Simulation summary

| Compound | Symmetry | Theory | Remark | Excess enthalpy over a mechanical mixture of R3m HgZnSeTe and R3m HgZnSeS [meV atom⁻¹] |
|---|---|---|---|---|
| Zn2Hg2Se2TeS | R3m, rhombohedral | DFT (LDA) | doubtful: the cell and its end members may not have kept one structure | 20.45 |